NbLuO$_4$ in Cmc2$_1$ | r2SCAN+D3(BJ)-ATM | ⟨ε$_∞$⟩: 4.712 | direction-averaged n(0): 2.171
AgCu2PS4 in Pmn21 | DFT-PBEsol (remark: doubtful) | ⟨ε$_∞$⟩: 9.369 | direction-averaged n(0): 3.061
WSrBa$_2$O$_6$ in C2/m | DFT-r2SCAN | ⟨ε$_∞$⟩: 4.103 | direction-averaged n(0): 2.026
Sr$_6$Te$_4$SSe in C2/m | DFT-PBEsol | ⟨ε$_∞$⟩: 5.917 | direction-averaged n(0): 2.433
Pb$_3$Sr$_2$BaSe$_4$S$_2$ in C2 | DFT-PBEsol | ⟨ε$_∞$⟩: 8.272 | direction-averaged n(0): 2.876
ordered Mg$_{0.5}$Cd$_{0.5}$O in R3m, at 8 GPa | DFT-PBEsol (remark: doubtful) | ⟨ε$_∞$⟩: 4.802 | direction-averaged n(0): 2.191
Cd$_2$Zn$_2$SSe$_2$Te in P1 | DFT-PBEsol (remark: doubtful) | ⟨ε$_∞$⟩: 7.863 | direction-averaged n(0): 2.804
ordered Hf$_{0.5}$Zr$_{0.5}$O$_2$ in Pmn2$_1$ | DFT-PBEsol | ⟨ε$_∞$⟩: 6.030 | direction-averaged n(0): 2.456
TiZr$_2$GeO$_8$ in Pmmm | DFT-r2SCAN | ⟨ε$_∞$⟩: 5.243 | direction-averaged n(0): 2.290
AlAgTe$_2$ in R-3m | DFT-PBEsol (remark: doubtful) | ⟨ε$_∞$⟩: 9.828 | direction-averaged n(0): 3.135
Ga2Al2PAs3 in Cm | DFT-PBEsol (remark: doubtful) | ⟨ε$_∞$⟩: 10.83 | direction-averaged n(0): 3.291
TlRb$_2$CsCl$_4$ in I4/mmm | r2SCAN+D3(BJ)-ATM | ⟨ε$_∞$⟩: 2.681 | direction-averaged n(0): 1.637 | birefringence (n$_e$ − n$_o$): -0.009
CuScTe$_2$ in P-42$_1$m | DFT-r2SCAN (remark: doubtful) | ⟨ε$_∞$⟩: 13.82 | direction-averaged n(0): 3.718
ordered Mg$_{0.6}$Hg$_{0.4}$O in R-3m | DFT-PBEsol (remark: doubtful) | ⟨ε$_∞$⟩: 6.324 | direction-averaged n(0): 2.515
In$_4$Si$_3$GeO$_{14}$ in R-3m | DFT-r2SCAN | ⟨ε$_∞$⟩: 3.992 | direction-averaged n(0): 1.998 | birefringence (n$_e$ − n$_o$): -0.021
BaBO3 in P1, at 4.5 GPa | r2SCAN+D3(BJ) | ⟨ε$_∞$⟩: 2.987 | direction-averaged n(0): 1.728
ZnGeO$_3$ in R-3, cell parameters taken from ZnHfO$_3$ | DFT-PBEsol (remark: doubtful) | ⟨ε$_∞$⟩: 5.297 | direction-averaged n(0): 2.301
IrLiTl$_2$Cl$_6$ in I4/m | DFT-PBEsol | ⟨ε$_∞$⟩: 4.793 | direction-averaged n(0): 2.189
YInO3 in Pnma, at 3 GPa | DFT-PBEsol | ⟨ε$_∞$⟩: 4.641 | direction-averaged n(0): 2.154
Sn$_2$Mg$_2$Se$_3$Te in Cm, cell parameters taken from Mg$_2$Pb$_2$Se$_3$Te | DFT-PBEsol (remark: doubtful) | ⟨ε$_∞$⟩: 17.18 | direction-averaged n(0): 4.145
Li2LaScTe4 in P2/m | DFT-PBEsol (remark: doubtful) | ⟨ε$_∞$⟩: 9.943 | direction-averaged n(0): 3.153
ZnBeSe$_2$ in I-42d | DFT-PBEsol | ⟨ε$_∞$⟩: 6.725 | direction-averaged n(0): 2.593 | birefringence (n$_e$ − n$_o$): -0.037
beta-SiC, +2.25% [110]/[001] shear strain | DFT (LDA) | ⟨ε$_∞$⟩: 6.972 | direction-averaged n(0): 2.640 [measured: unstrained SiC (3C, F-43m): electronic permittivity = 6.52 (300 K); unstrained SiC (β, F-43m): refractive index = 2.7104 (at 467 nm)]
Ti$_2$HfZn$_3$N$_6$ in C2/m | DFT-PBEsol (remark: doubtful) | ⟨ε$_∞$⟩: 12.33 | direction-averaged n(0): 3.511
HgBaCsSb in F-43m | DFT-PBEsol (remark: doubtful) | ⟨ε$_∞$⟩: 17.59 | direction-averaged n(0): 4.194
InCd$_2$NaSe$_2$S$_2$ in Fmm2 | DFT-PBEsol (remark: doubtful) | ⟨ε$_∞$⟩: 6.043 | direction-averaged n(0): 2.458
ordered Hg$_{0.25}$Mg$_{0.75}$Te in Amm2, uniaxial strain ∥ [001]: +2%, transverse dimensions constant | DFT-r2SCAN (remark: doubtful) | ⟨ε$_∞$⟩: 6.392 | direction-averaged n(0): 2.528
SrBaTe$_2$O$_8$ in R-3 | DFT-r2SCAN | ⟨ε$_∞$⟩: 3.096 | direction-averaged n(0): 1.760 | birefringence (n$_e$ − n$_o$): -0.050
HgLiFrSe$_2$ in I-4m2 | r2SCAN+D3(BJ) (remark: doubtful) | ⟨ε$_∞$⟩: 5.849 | direction-averaged n(0): 2.418
SrInClBr2 in P21/m | DFT-PBEsol | ⟨ε$_∞$⟩: 4.069 | direction-averaged n(0): 2.017
HfCu$_2$MgTe$_4$ in I-42m, -2% isotropic strain within the (001) plane | DFT-r2SCAN (remark: doubtful) | ⟨ε$_∞$⟩: 8.806 | direction-averaged n(0): 2.967
ZnCu$_2$SiS$_2$Se$_2$ in C2 | DFT-PBEsol (remark: doubtful) | ⟨ε$_∞$⟩: 8.893 | direction-averaged n(0): 2.982